fergusonite LuNbO4 [C2/c], Dy substituting for Lu, 25% Dy; DSH; calculated highest occupied to lowest unoccupied eigenvalue gap: 6.207 eV; total spin magnetic moment of the cell: 5 μB; maximum spin magnetic moment on a single atom: 4.917 μB
Y₃IrPd₂Al₃ [P31m], point defect Pt_Pd, 1 in every 6 substituted; r²SCAN; ΔE_sub: -0.9 eV
Ta₄C₂SbAs [P6̄m2], point defect Si_As, 1 in every 4 substituted; r²SCAN; ΔE_sub: 0.6 eV
LaCoSb2 [P4/nmm]; GGA-PBEsol; N(E) within ~0.2 eV of E_F: 0.596 states/eV per atom; spin polarisation in the vicinity of the Fermi level: 13.33 %; maximum spin magnetic moment on a single atom: 0.818 μB
HfSnO4 [Cmmm], neutral O interstitial, 48-atom cell; r²SCAN; maximum atomic displacement in the host lattice: 0.723 Å
YInSe₃ [R3m], 2D slab, 3L; r2SCAN+D3(BJ); cleavage energy: 0.6 J m⁻²
BaCa3Sr2Fe2O12 [P-4]; PET-OMat-S (machine-learned potential); volume per atom: 14 Å^3/atom
Ba₃Pd₂Cu₂ [C2/m]; GGA-PBEsol; Debye temperature Θ_D from the average sound velocity: 176.2 K